First-principles data

1. AuAlSe2 in I-42d: r²SCAN calculated minimum direct energy gap 0.615 eV
2. P2SiZn in Pna21, uniaxial strain ∥ [100]: +1.5%, transverse dimensions constant: HSE calculated minimum direct energy gap 2.437 eV, median energy of optical excitations 5.479 eV, strain energy per atom 2.305 meV per atom, uniaxial stress σ (positive in tension) 2.589 GPa; vs measured: unstrained P2SiZn (I-42d): smallest direct gap = 3.03 eV (80 K, thermoreflection)
3. La3Lu2O9Y in P3m1, +1% uniaxial strain parallel to [0001]: PBE0 calculated minimum direct energy gap 6.300 eV
4. Sr2TeCl2 in R-3m, on the lattice of Sr2TeBr2: HSE06+D3 calculated minimum direct energy gap 3.839 eV, shear modulus (VRH average) 4.71 GPa, E_VRH 11.26 GPa, single-crystal elastic constant C11 39.81 GPa, single-crystal elastic constant C12 8.17 GPa, single-crystal elastic constant C13 -0.38 GPa
5. Ba2AlSnP in P21/m: HSE calculated minimum direct energy gap 0.829 eV
6. FHg in I4/mmm: GW (G₀W₀@r2SCAN) calculated minimum direct energy gap 4.265 eV
7. In2MgSe2Te2 in C2, under biaxial strain of -1.2% in the (001) plane: HSE calculated minimum direct energy gap 1.855 eV, directional harmonic mean hole mass ⟨1/m_h*⟩⁻¹ 0.308 m_0, strain energy per atom 1.827 meV per atom, ⟨σ_∥⟩ (tension positive) -0.756 GPa
8. Cs2F4O2Te in I4/mmm: TPSS calculated minimum direct energy gap 3.391 eV
9. orthorhombic BeN2Si in Pna21, under biaxial strain of -1.5% in the (010) plane: DD-r2SCANH calculated minimum direct energy gap 7.653 eV
10. CdPb2SnTe4 in R3m, P = 1.5 GPa: HSE calculated minimum direct energy gap 0.894 eV
11. Ga2Se6Zn3 in R3: HSE calculated minimum direct energy gap 2.237 eV
12. Ca2Cl6Pb in P-31m: SOGGA11-X calculated minimum direct energy gap 6.667 eV
13. Li4Pb2S5O in Cm, on the lattice of Li4Ge2S5O: rev-vdW-DF2 calculated minimum direct energy gap 0.435 eV
14. LiTaO2 in R3m: GGA-PBEsol calculated minimum direct energy gap 1.958 eV
15. HfPtS6Sn in P3m1: GW (G₀W₀@r2SCAN) calculated minimum direct energy gap 2.393 eV
16. C2I4O2Pt2 in C2/c, P = 4 GPa: LDA calculated minimum direct energy gap 1.321 eV